Simulation summary

diamond cubic Si [Fd3̄m, #227], Si interstitial paired with an In substitutional (Siᵢ–In_Si), lowest-energy structure taken separately for each charge by DFT (r2SCAN) (remark: one charge would lose its carrier to a band) → (+/0) level relative to the valence band maximum 0.78 eV, rate of change with pressure of ET − EV for the (+1/0) level -5 meV/GPa, ∂(E_CBM − ε(+1/0))/∂P -12 meV/GPa
Ta–O bond cleavage in TaO(OH)₂-OTaO(OH)₂ (a cluster model of Ta₂O₅) by HF together with H₃O⁺ in aqueous solution, extra explicit H2O: 3, etchant: 1 mol/L, preassociated, pathway: metal binds incoming ligand first by PBE0-D3(BJ)/SMD//B3LYP-D4 (remark: this method missed its lab check; includes the metal's uptake of water; the metal may hold too few waters; forms with a further bridge, which can be much lower, were left out) → ΔGPC relative to isolated reactants (T = 25 °C) -71.8 kJ/mol
amorphous mixed oxide of indium, gallium and zinc in the atomic proportions 2:3:1, O atom (bonded to 1 In and 2 Ga; 2.82 Å from the defect) at an O vacancy (charge +2; the missing O was bonded to 1 In and 2 Ga; nearest metals In at 2.1 Å, Ga at 2.3 Å, Ga at 2.5 Å, Ga at 2.6 Å and Ga at 3.5 Å) by DFT (r2SCAN) (remark: such values missed their lab check; a learned potential made the glass; the sign means little, as η is near 1) → ¹⁷O quadrupole coupling C_Q (eQV_zz/h) 5.52 MHz, quadrupole asymmetry parameter η 0.98
pristine W(110), reaction ethanedithiol → C2H5S2* + H* (by S-H scission; ethanedithiol = 1,2-ethanedithiol), in-plane cell area 1.13 nm² by rev-vdW-DF2//r2SCAN+rVV10 (remark: not checked against measurements) → energy of the adsorbed products relative to the separated reactants -4.23 eV
gaseous Co(O)H, name: hydridooxocobalt by ωB97M-V//ωB97X-D3(BJ) → proportion of Co 3d character in the extra electron's orbital in the optimised anion structure 61 %, proportion of Co 4s character in the extra electron's orbital in the optimised anion structure 29 %, proportion of O 2p character in the extra electron's orbital in the optimised anion structure 9 %, r_rms (added-electron orbital, anion at its optimized geometry) 1.2 Å
bare TiN(100) slab, reaction [C4H7O]* + Mo(NtBu)2(NMe2)2 → NMe2* + [C4H7O]Mo(NtBu)2(NMe2)* (Mo(NtBu)2(NMe2)2 = bis(tert-butylimido)bis(dimethylamido)molybdenum) at a full inhibitor layer of butanal (bound by butanal → C4H7O* + ½ H2; 5.6 per nm²), 1.78 nm² supercell, gas pressure 10 Pa by transition-state theory on r2SCAN+rVV10 (remark: not checked against measurements; from a constrained structure, not a true saddle; its electronic state is in doubt; with estimated vibrations) → log10 of the frequency factor for reaction of the adsorbed molecule in s⁻¹ at 250 °C 8.6, log10 of the forward rate constant from the adsorbed state (s⁻¹) at 250 °C -45.8
Al2O3 on As-terminated In0.5Ga0.5As(001), regular As-As bond with added H (charge +1; 1.4 Å into the In0.5Ga0.5As from the interface; nearest its centre are H at 0.6 Å, As at 1.9 Å and As at 2.3 Å) in a stack by PBEsol on HSE06 geometries (remark: atoms' shifts narrowly missed their lab check; one small model of the interface; the alloy is an ordered stand-in) → defect-induced initial-state As 3d CLS of a single atom at 1.9 Å from the centre of the defect 0.15 eV, defect-induced initial-state As 3d CLS of a single atom at 2.3 Å from the centre of the defect 0.08 eV, defect-induced initial-state In 3d CLS of a single atom at 2.8 Å from the centre of the defect 0.20 eV, defect-induced initial-state Al 2p CLS of a single atom at 3.1 Å from the centre of the defect 0.38 eV, defect-induced initial-state O 1s CLS of a single atom at 3.1 Å from the centre of the defect 0.44 eV, defect-induced initial-state Ga 2p CLS of a single atom at 3.1 Å from the centre of the defect 0.05 eV
CF₄ on the bare (111) surface of bixbyite In₂O₃, molecularly adsorbed at 0.56 per nm² by r2SCAN+rVV10 → Bader charge on the adsorbate (net, positive for electron loss) -0.03 e, VL shift upon adsorption -0.18 eV
reduced-density amorphous InGaZnO₄ (ρ = 5.53 g cm⁻³), O atom (of a hydroxyl; neighbours In at 2.15 Å (which has 6 O), In at 2.19 Å (6 O), In at 2.48 Å (6 O); H at 0.964 Å; 0.96 Å from the defect) at interstitial H (charge +1; as a hydroxyl; nearest metals In at 2.6 Å, Zn at 2.7 Å, In at 2.8 Å, Ga at 3.0 Å and In at 3.1 Å) by DFT (r2SCAN) (remark: such values missed their lab check; a learned potential made the glass) → ¹⁷O quadrupole coupling C_Q (eQV_zz/h) -7.44 MHz, quadrupole asymmetry parameter η 0.35
Al2O3 [R-3c], (11-20) surface, corundum-type structure, 16.6 Å slab, relaxed in the 1×1 cell, cut between atomic planes 0.54 Å apart, with O outermost on both sides, for the Al atom 0.98 Å below the outermost atom by DFT (r2SCAN) → atomic displacement along the outward surface normal from the bulk-truncated position -0.06 Å, in-plane displacement from the bulk position 0.11 Å, net Bader charge 2.50 e, nearest Al–O separation 1.838 Å
polar o-ZrO₂ with 6.25% of the cations replaced by Si, (111) film, biaxial strain ε = -2%, one quasi-random cation arrangement in a Zr₃₀Si₂O₆₄ cell by r2SCAN+rVV10 (remark: not checked against measurements; the polar phase is strongly distorted) → direction-averaged optical permittivity 4.92
amorphous ternary oxide containing gallium and zinc in a mole ratio of 5 to 1, O atom (bonded to 3 Ga; 2.81 Å from the defect) at an O vacancy holding one H (charge +1; as H on metal; the missing O was bonded to 3 Ga; nearest metals Ga at 1.8 Å, Ga at 2.0 Å, Ga at 2.0 Å, Zn at 3.2 Å and Ga at 3.4 Å) by DFT (r2SCAN) (remark: such values missed their lab check; a learned potential made the glass; includes a lasting rearrangement of the glass) → ¹⁷O quadrupole coupling C_Q (eQV_zz/h) 5.22 MHz, quadrupole asymmetry parameter η 0.20
Cu [Fm3̄m, #225], Ti-Cl pair (Ti on Cu's site and Cl on Cu's site), 108-atom host supercell by DFT (r2SCAN) → d(Ti–Cl) in the lowest-energy structure found 2.35 Å
Ta(N(CH₃)₂) adsorbate on TaSi₂(101̄2) with Si termination by RPBE//rev-vdW-DF2 (remark: the same calculation in rev-vdW-DF2 missed its lab check) → formation energy w.r.t. Ta(s) + CH₄(g) + NH₃(g) + H₂(g) 1.48 eV
reaction Cu(acac)2* → Cu(acac)* + acac* on Al-terminated θ-CuAl2(001) precovered with 15.9 Al per nm², 1.83 nm² cell, acac: acetylacetonate by optB88-vdW//rev-vdW-DF2 (remark: the same calculation in rev-vdW-DF2 missed its lab check on clean surfaces' barriers; the saddle is mainly another motion than the bond's breaking; the clean surface's value is doubtful) → difference in gas-referenced transition-state energy between the covered and clean surfaces (covered − clean) -0.01 eV
monoclinic Ga₂O₃, substitutional As on the Ga site (As_Ga), direction-averaged, octahedral Ga position, defect charge +2, N_defect = 1 x 10^20 cm^-3, carrier scattering of phonons omitted by r2SCAN + T-matrix and Boltzmann transport (remark: this method missed its lab check on dopants that give free carriers) → phonon thermal conductivity at 300 K with the defect's mass mismatch but unchanged force constants 18.7 W/m-K